Calculated properties

r²SCAN+U gives Ac2FeRhO6 [P21/c] a me* of 1.90 mₑ.

r²SCAN+rVV10 predicts that Y3Ag4ScS8 [R-3m] has a me* of 1.50 mₑ.

r²SCAN+rVV10 predicts that Na2AgCeBr8 [P-1] has a me* of 24.00 mₑ.

r²SCAN+U predicts that Sr4FeMoO8 [C2/m] has a me* of 1.30 mₑ.